{"formula": "ZrVMn", "sg": "Imma", "xc": "MACE-MPA-0 (machine-learned potential)", "remark": "without LO-TO splitting", "highest phonon wavenumber at q = 0 (without LO–TO splitting) [1/cm]": 264}